Simulation summary

r2SCAN+rVV10 run on Mo₃NiW₂ in No. 8 finished: E_form = 0.32 eV/atom
HSE run on AcBiCd₂O₆ in No. 146, -3.6% (0001) biaxial strain finished: mean atomic volume = 14.8 A^3/atom
AM05 run on AgCaFTe in No. 129, uniaxial strain ∥ [001]: -0.5% finished: electron effective mass m* = 0.21 mₑ
PET-OMat-S (machine-learned potential) run on Sc5Ta4S in I4/mmm finished: E_form = -0.29 eV/atom
r2SCAN+D3(BJ) run on C4H6N2S4 in P-1, at 1 GPa finished: mean atomic volume = 11.9 A^3/atom
r²SCAN run on Cu4Zn2SiGeS8 in Amm2 finished: E_form = -0.63 eV/atom
HSE run on Pb₅Se₄Te in No. 87 finished: calculated min. direct gap = 0.829 eV
r2SCANh run on PtS₄Se₂Sn₂ in No. 12 finished: calculated min. direct gap = 1.869 eV
r²SCAN run on BaGe₂PdRh in No. 22, at 1.5 GPa finished: density of states within about 0.4 eV of the Fermi energy = 0.529 states/eV per atom
HSE run on Cd₃MnS₃Se in No. 38, +2% biaxial strain in (001), no Poisson relaxation finished: calculated electronic band gap = 1.84 eV
HSE06+D3(BJ) run on CuAgIrBr6 in R3, +2.4% biaxial strain in the (0001) plane, other dimensions held finished: calculated electronic band gap = 0.00 eV
PBEsol+DMFT run on Mn8V3CrIr4 in Pm-3m, on the lattice of Ti8V3CrIr4 finished: largest lasting magnetic moment of any d shell in the paramagnetic regime = 4.114 Bohr magnetons, maximum short-time (τ = 0) d-shell moment = 4.243 Bohr magnetons
RPA@r2SCAN run on GeHgO₆Te in No. 149 finished: E_form = -1.22 eV/atom
LDA run on CdAs2 in I4122, -1% biaxial strain in the (110) plane finished: energy relative to the unstrained structure = 1.778 meV/atom, ⟨σ∥⟩ (tension positive) = -1.202 GPa
HSE06+D3(BJ) run on C₆H₈N₂O₂ in No. 14, at 4.5 GPa (remark: without LO-TO splitting) finished: ω_max(Γ) = 3243 cm^-1
MS2 run on t-elemental selenium, +4.5% strain along the [112̄0] axis, no transverse cell relaxation (remark: doubtful) finished: direction-averaged hole mass mh (harmonic mean) = 0.443 mₑ; vs expt.: unstrained Se (trigonal, P3121): hole mass 1.4 m_e (density-of-states)
r²SCAN run on ZrTaNb in P3m1, -3.6% biaxial strain in the (0001) plane finished: mean atomic volume = 18.9 A^3/atom
GGA-PBEsol run on Sr4MgZnSb4 in Cm, -1.5% biaxial strain in the (001) plane finished: direction-averaged hole mass mh (harmonic mean) = 0.248 mₑ, energy relative to the unstrained structure = 2.966 meV/atom, ⟨σ∥⟩ (tension positive) = -0.972 GPa
PET-OMat-S (machine-learned potential) run on GeSi₅ in No. 155 finished: K0 = 79 GPa
HSE run on CGe₃Si₂ in No. 8 finished: calculated electronic band gap = 0.00 eV
r²SCAN run on Be₄Te₅Zn in No. 119 finished: E_form = -0.47 eV/atom
MGGAC run on C₁₄H₁₂N₂S₄ in No. 2, at 2 GPa finished: calculated electronic band gap = 1.14 eV
BLYP run on C₂MgNiO₆ in No. 148 finished: mean atomic volume = 9.7 A^3/atom
rev-vdW-DF2 run on Sn2S3Se in P3m1, +1% biaxial strain in the (0001) plane finished: mean atomic volume = 24.1 A^3/atom